Within LDA on r2SCAN+rVV10 geometries, a polar o-phase (Pca21) HfO2 (001) film with 6 layers of metal ions and vacuum on both sides (polar axis c, 1×2 cell, with 2 × (OH⁻ added on the positive face and H⁺ added on the negative face), doped with 1 Nb for Hf and 1 N for O per 52 Å² cell, dopants in the middle layers) (remark: not checked against measurements) is found to have a solution energy (taking up monoclinic NbON and giving off monoclinic HfO2) of 0.580 eV per Nb.